We ran r2SCAN+U+rVV10 on Mn2PtBr8 [#12] and found that its average net Bader charge per Mn atom is 1.31 e, its average net Bader charge per Pt atom is 0.63 e and its average net Bader charge per Br atom is -0.41 e.

When LaCuGeN [#129] is calculated with DFT-r2SCAN, the ε_1 at 633 nm is 4.2 and the imaginary part of the dielectric function at 633 nm is 8.2.